Calculated properties

We ran BLYP on orthorhombic CoPt$_{2}$Ni (space group Pmmm) and found that its net magnetization is 0.79 μB/atom.